Q: What does r2SCAN give for Ru2ZnAl in Fm-3m (remark: the magnetic order is undecided)?
A: The magnetic moment is 0.29 μB per atom.

Q: What does r2SCAN give for L12 TaCo3 in Pm-3m?
A: The magnetic moment is 0.46 μB per atom.

Task: estimate the r2SCAN result for LiZr3O in Pm-3m.
Answer: magnetic moment 0.00 μB per atom

Q: What does r2SCAN give for NaSr2CuTi2Ta2O12 in P42/n?
A: The magnetic moment is 0.00 μB per atom.

Task: estimate the r2SCAN+rVV10 result for InGaAl2N4 in Pmn21.
Answer: magnetic moment 0.00 μB per atom